First-principles data

| formula | system | method | remark | result |
|---|---|---|---|---|
| Zr at the Σ5 (310)[001] symmetric tilt grain boundary in bcc Mo | one solute atom per 0.78 nm² | DFT (PBEsol) | only its sign in r2SCAN was checked against measurements | Rice-Wang change in the work of separation per solute atom (negative if embrittling) (solute at its most stable site on either fracture surface) -0.84 eV |
| Co solute at the fcc Cu Σ5 (001) twist grain boundary | one impurity atom per 0.64 nm² | r2SCAN meta-GGA | only its sign was checked against measurements | Rice-Wang change in the work of separation per solute atom (negative if embrittling) (solute left where the cleavage finds it) 0.17 eV; change in the work of separation per area (solute left where the cleavage finds it) 0.04 J/m² |
| Mo-doped (11-22)[1-100] symmetric tilt GB in hcp Ru | one impurity atom per 0.95 nm² | r2SCAN meta-GGA | only its sign was checked against measurements; the host has moments that may be an artifact | Rice-Wang change in the work of separation per solute atom (negative if embrittling) (solute at its most stable site on either fracture surface) -0.12 eV; change in the work of separation per area (solute at its most stable site on either fracture surface) -0.02 J/m² |